Simulation summary

The reaction N-H* + Ru(tmm)(CO)3 → N-Ru(CO)3(tmm·H)* (with one of the surface's NH2 pulled off it and onto the Ru in the product's settled form, so that the unit has no bond to the surface; Ru(tmm)(CO)3 = tricarbonyl(trimethylenemethane)ruthenium) on AlN(0001) with 0.75 ML NH2 + 0.25 ML NH3 on the surface Al atoms (in-plane cell area 1.00 nm²) was studied in rev-vdW-DF2//r2SCAN+rVV10 (remark: r2SCAN+rVV10 missed its lab check on barriers; a lower path may exist; other bonds change too; the polar slab has an unscreened field), where its activation barrier (from the adsorbed state) equals 2.40 eV and its transition-state energy (relative to the separated reactants) equals 1.96 eV. Within rev-vdW-DF2//r2SCAN+rVV10, the reaction aniline → NHPh* + H* (by N-H scission) on bare amorphous HfO2 substrate (in-plane cell area 1.19 nm²) (remark: r2SCAN+rVV10 missed its lab check on barriers; one patch of a glass that a learned potential made) is found to have an activation barrier (from the adsorbed state) of 0.52 eV and a transition-state energy (relative to the separated reactants) of -1.33 eV. The etch step (*Si)2(*SiH)SiH + HCl(g) → (*Si)2SiHCl + *SiH2 (HCl breaking the Si-Si dimer bond; biaxially strained by +2%) on Si(100)(2×1) with two H atoms per dimer (one on each Si) (A_cell = 1.23 nm²) was studied in HSE06-D3(BJ)//r2SCAN+rVV10 with a CCSD(T) cluster correction (remark: r2SCAN+rVV10 missed its lab check on barriers), where its activation barrier (from the adsorbed state) equals 1.60 eV, its transition-state energy (relative to the separated reactants) equals 1.46 eV, its reverse barrier equals 2.45 eV and its overall barrier (largest rise from any state to a later one) equals 1.60 eV. Within HSE06-D3(BJ)//r2SCAN+rVV10, the reaction Y-O-H* + HfCl4 → Y-O-HfCl3* + HCl (next cycle's ligand exchange; following O-H* + YCp3 → O-Y(C5H5)2* + CpH and then O-Y(C5H5)2* + H2O → O-Y(C5H5)(OH)* + CpH and then O-Y(C5H5)(OH)* + H2O → O-Y(OH)2* + CpH; the grafted Y is bonded to three O and one OH of the surface) on alpha-cristobalite SiO2 (101) surface, single silanol coverage 4.9 /nm² (in-plane supercell area 1.63 nm²) (remark: r2SCAN+rVV10 missed its lab check on barriers; a surface group had already gained or lost an atom, unlike in the equation; no saddle was found; the starting fragment isn't quite the equation's) is found to have an activation barrier (from the adsorbed state) of 1.95 eV. Within ωB97M-V//r2SCAN+rVV10, the reaction CH3(g) + H* → CH4(g) (abstraction by a radical) at a surface Si atom on H-covered 4H-SiC(11-20) (1.07 nm² cell) (remark: r2SCAN+rVV10 missed its lab check on barriers) is found to have an activation barrier (from the adsorbed state) of 0.35 eV, a transition-state energy (relative to the separated reactants) of 0.19 eV, a reverse barrier (from the adsorbed products) of 1.05 eV and an overall barrier (largest rise from any state to a later one, desorption included) of 0.35 eV. Within HSE06-D3(BJ)//r2SCAN+rVV10 with a ωB97M-V cluster correction, the etch step (*N)2(*NH)SiF + HF(g) + HF(g) → (*N)2SiF2···*NH2 + HF(g) (HF adding across the Si-N back bond (to *NH), with a second HF as the proton's relay) on β-Si3N4(0001) with 6.0 F and 6.0 NH per nm² (1.50 nm² cell) (remark: r2SCAN+rVV10 missed its lab check on barriers; a lower path may exist) is found to have an activation barrier (from the adsorbed state) of 1.15 eV, a transition-state energy (relative to the separated reactants) of 0.49 eV and a reverse barrier (from the adsorbed products) of 0.55 eV. The reaction MoCl5 → MoCl5* (between the inhibitors) at a full inhibitor layer of benzotriazole (bound by benzotriazole → C6H4N3* + ½ H2; 5.0 per nm²), less one molecule per cell, on bare (100) face of TiN (in-plane cell area 1.78 nm²) was studied in optB88-vdW//r2SCAN+rVV10 (remark: not checked against measurements; its electronic state is in doubt; the adsorbed precursor is ionized, so this holds only at about one per cell; the top may be a constrained point on the way into the layer), where its activation barrier (from the adsorbed state) equals 1.50 eV. Within HSE06-D3(BJ)//r2SCAN+rVV10, the reaction Hf(NO3)4 → Hf(NO3)3* + NO3* on non-crystalline TiO2 with 4.1 surface OH groups per square nanometer (in-plane cell area 1.46 nm²) (remark: r2SCAN+rVV10 missed its lab check on barriers; a lower path may exist; one patch of a glass that a learned potential made) is found to have an activation barrier (from the adsorbed state) of 0.83 eV and a transition-state energy (relative to the separated reactants) of -0.90 eV.